| Formula | Space group | Case | Theory | Remark | Result |
|---|---|---|---|---|---|
| α-quartz SiO₂ | - | B_Si–N_O pair, charge 0, spin 1, about C1 symmetry, nucleus: Si with 3 O at 1.59 to 1.60 Å and 1 N at 1.78 Å, 1.78 Å from the atom with the most spin | DD-PBE0 on HSE06 geometries | the ground state is unsure; HSE06, which gave the structure, may spread the hole too far; the isotropic part lacks core polarization | Si-29 contact hyperfine constant 28.0 MHz; ²⁹Si anisotropic hyperfine parameter b (with A∥ = a + 2b) -0.78 MHz |
| I-loss channel forming OsI₂⁻ in DEA to gaseous OsI₃ | - | - | ωB97M-V//ωB97X-D3(BJ) | not checked against measurements | thermodynamic threshold (T = 0 K) -1.09 eV |
| aqueous cleavage of the Si-O bond of Si((CH2)3NH2)(OH)2-OSiH3 (a cluster model of a low-k film or a silane's monolayer) by water | - | 3 further explicit waters, in pure water, associative path | r²SCAN-D4/SMD//B3LYP-D4 | this method missed its lab check; in ωB97M-V/SMD it lies below a neighboring minimum, so is no barrier from that side | Gibbs free energy of the second transition state (H transfer) relative to the separated reactants at 25 °C 52.6 kJ mol⁻¹ |
| ScAl₃ | Pm3̄m | slip by 1/2[11̄0] on the (111) plane, between atomic planes 2.36 Å apart | r²SCAN | - | magnitude of the slip displacement vector 2.890 Å |
| SiH₃SiH* dissociation to SiH₃* and SiH* on the silicon-terminated hexagonal MoSi₂(101̄1) surface | - | - | rev-vdW-DF2 | not checked against measurements; the surface itself rearranges | ΔrE for separately adsorbed species -0.45 eV |
| reaction 7 Al(CH3)3(g) + TiI4(g) → Al3Ti(s) + 4 AlI(g) + 21 CH3(g) | - | - | rev-vdW-DF2 | this method missed its lab check, putting depositions too far uphill | electronic contribution to the reaction energy 42.45 eV; reaction free energy at 200 °C with each gas at 1 bar 29.65 eV; reaction free energy at 300 °C with each gas at 1 bar 27.38 eV; reaction free energy at 400 °C with each gas at 1 bar 25.14 eV |
| amorphous-phase InGaZnO₄ | - | Zn atom (bonded to 5 O at 1.97 to 2.20 Å) (the higher in coupling of 2 such), defect-free, quenched sample 7 | LAK on r²SCAN geometries | such values missed their lab check; a learned potential made the glass | C_Q (e²qQ/h) of ⁶⁷Zn 25.4 MHz |
| PF₃* on I-precovered Ru(0001), 2.5 I nm⁻² | - | 1.59 nm² cell | optB88-vdW//rev-vdW-DF2 | the same calculation in rev-vdW-DF2 missed its lab check on clean surfaces; the layer rearranges into a lower form than its reference; the search may have missed a lower arrangement of the layer | adsorption energy E_ads (negative = bound) -1.88 eV |
| monoclinic HfO₂ | - | Na_Hf center, charge -2, spin 1/2, about C1 symmetry, nucleus: O with 2 Hf at 2.04 to 2.10 Å, 1 O at 2.15 Å and 1 Na at 2.36 Å, with the most spin | DD-PBE0 on HSE06 geometries | this charge is never the stable one | isotropic ¹⁷O HFCC -35.8 MHz; oxygen-17 anisotropic hyperfine constant b, defined by A∥ = a + 2b -109 MHz; ¹⁷O nuclear quadrupole coupling e²Qq/h -11.8 MHz; Voronoi spin population of the atom 0.690 electrons |
| indium gallium oxide (amorphous, 3 In per 1 Ga) | - | O atom (bonded to 4 In; 2.96 Å from the defect) at interstitial H (charge +1; as a hydroxyl; nearest metals In at 2.4 Å, Ga at 2.7 Å, In at 2.7 Å, In at 2.8 Å and In at 2.9 Å) | r²SCAN | such values missed their lab check; a learned potential made the glass | ¹⁷O QCC (C_Q) -1.87 MHz; asymmetry ηQ of the quadrupole coupling tensor 0.54 |
| wet-chemical oxidation of the silicon–germanium bond in SiH(GeH₃)(SiH₃)–GeH₃ (SiGe cluster model) by aqueous peracetic acid | - | 3 further explicit waters, etchant at 1 mol/L, one-step oxidation | ωB97M-V/SMD//B3LYP-D4 | this method missed its lab check; the change with temperature is unreliable; ωB97M-V's barriers for Ge and SiGe are far above those from measured etch rates | free energy of activation ΔG_act (80 °C, max. rise from reactants or any prior minimum) 131.8 kJ mol⁻¹; log10 of the per-bond transition state theory rate in s⁻¹ at 80 °C in 1 M etchant -6.6 |
| gaseous BCl3(PH3) | - | name: trichloro(phosphine)boron | binary-encounter-Bethe (BEB) theory on Hartree-Fock orbitals with an ωB97M-V threshold | not checked against measurements | electron-impact total ionization cross section (TICS) at 100 eV 14.8 Å²; electron-impact total ionization cross section (TICS) at 200 eV 11.4 Å²; electron-impact total ionization cross section (TICS) at 500 eV 6.47 Å²; electron-impact total ionization cross section (TICS) at 1000 eV 3.87 Å² |
| baddeleyite (ZrO₂) | - | F_O center, charge 0, spin 1/2, on the O site with 3 Zr at a mean 2.09 Å, about C1 symmetry, nucleus: Zr with 7 O at 2.03 to 2.29 Å, 3.95 Å from the atom with the most spin | r²SCAN on HSE06 geometries | - | Voronoi spin population of the atom 0.032 electrons |
| substitutional defect O_Te in an unsupported GaTe sheet one monolayer thick | - | - | dielectric-dependent range-separated hybrid r²SCAN | depends on the cell's size; such values missed their lab check | E(-1/0) - E_VBM 2.54 eV; E_CBM - E(-1/0) 0.29 eV; position of the 0/-1 defect transition level relative to E_vac -3.55 eV |
| gaseous Mo(SiH3O)(OH)I2 | - | - | ωB97M-V//ωB97X-D3(BJ) | - | ground-state spin multiplicity (2S+1) 3 |
| bare Cu(111) surface | - | Cl atom (in Cl2HSi; bonded to Si; one of 2 alike) of reacted SiHCl3 (split into Cl2HSi (on Cu) and Cl (on Cu)), coverage 1.14 per nm² | r²SCAN ΔSCF on r²SCAN+rVV10 geometries | not checked against measurements; other products may be lower | chemical shift of the chlorine 2p3/2 binding energy relative to chlorine bonded to silicon in SiHCl₃ vapour, corrected by adding the work function of the adsorbate-free surface -2.77 eV; ΔBE_initial(Cl 2p3/2) vs. Cl bonded to Si in SiHCl₃(g), with Φ of the adsorbate-free surface added -0.28 eV; final-state component ΔE_final of the Cl 2p3/2 shift from Cl bonded to Si in SiHCl₃ gas, after addition of the work function of the surface without adsorbate -2.49 eV |
| H₂PO₄⁻ attack on a Si(OH)₃-OSiH₃ cluster representing SiO₂ with Si–O bond rupture in aqueous medium | - | 3 further explicit waters, etchant at 1 mol/L, associative path | PBE0-D3(BJ)/SMD//B3LYP-D4 | this method missed its lab check; in ωB97M-V/SMD it lies below a neighboring minimum, so is no barrier from that side | free energy at 25 °C of the third activated complex (cleavage of the Si-O bond) with the separated reactants taken as zero 63.8 kJ mol⁻¹ |
| amorphous Ga2O3 | - | Ga atom (bonded to 4 O and 1 H; to 4 O without the defect; 1.86 Å from the defect) at interstitial H (charge -1; as H on metal; nearest metals Ga at 1.5 Å, Ga at 1.9 Å, Ga at 2.9 Å, Ga at 3.2 Å and Ga at 3.3 Å) | r²SCAN | such values missed their lab check; a learned potential made the glass; usually not the lowest form at this charge | ⁷¹Ga quadrupolar coupling constant C_Q -30.5 MHz; asymmetry ηQ of the quadrupole coupling tensor 0.59 |
| N-doped tetragonal (P42/nmc) Hf₀.₅Zr₀.₅O₂ with N on 9.38% of anion sites and charge-compensating O vacancies on 4.69% of O sites | - | stress-free, one quasi-random Hf16Zr16O55N6 cell | GGA-PBEsol | not checked against measurements | mean high-frequency relative permittivity 5.70 |
| intermediate in the aqueous cleavage of the Si-H bond of Si(SiH3)3-H (a cluster model of silicon) by NH2O⁻ | - | 3 further explicit waters, etchant at 1 mol/L, associative path; at this point: adduct | B3LYP-D4/C-PCM | - | Si(central)–H(leaving) bond length 1.502 Å; new Si–O bond length 1.915 Å; angle subtended at the central atom by the added group and the leaving group 88 deg |
| CH₃CH₂CHC* on ScSi(010) (Sc/Si termination, cell with c < a < b) | - | - | r²SCAN+rVV10//rev-vdW-DF2 | the same calculation in rev-vdW-DF2 missed its lab check; the program warned about an electronic state | formation energy relative to CH₄(g) and H₂(g) 3.83 eV |
| isolated Mn⁰–Sb⁰ atom pair | - | lowest electronic state found, spin-unrestricted | scalar-relativistic r²SCAN | - | ⟨S^2⟩ at 2.2 Å separation 6.84; ⟨S^2⟩ at 2.4 Å separation 7.02 |
| gas-phase reaction Ti(NMe2) → Ti + NMe2 | - | - | a collision-limit estimate on ωB97M(2)//PBE0-D3(BJ) | not checked against measurements; a ground state's spin is unsure | maximum possible log10 k∞ at 200 °C, k∞ in s⁻¹ -13.3; maximum possible log10 k∞ at 300 °C, k∞ in s⁻¹ -8.0; maximum possible log10 k∞ at 400 °C, k∞ in s⁻¹ -4.4 |
| amorphous indium gallium zinc oxide with an atomic ratio of In:Ga:Zn = 4:2:3 | - | O atom (bonded to 3 In; 3.18 Å from the defect) at an O vacancy holding one H (charge -1; as H on metal; the missing O was bonded to 3 In; nearest metals In at 1.4 Å, In at 2.1 Å, In at 2.3 Å, Zn at 2.9 Å and Zn at 3.3 Å) | r²SCAN | not checked against measurements; a learned potential made the glass; it may ionize in a larger cell; metals trap two of the electrons, and in HSE06 such forms are almost never as stable as charge +1; without the cell's charged background, about 0.2 eV higher per unit of positive charge; with the core hole its sign may differ | initial-state chemical shift of the O 1s binding energy from its mean in the defect-free film -0.60 eV; initial-state O 1s core-level shift (CLS) from the same atom's binding energy in the pristine structure -0.13 eV |